First-principles data

wolframite-type InVO4 (P2/c), Zn substituting for In, 1 in 4 by DFT (r2SCAN) -> substitution energy 2.5 eV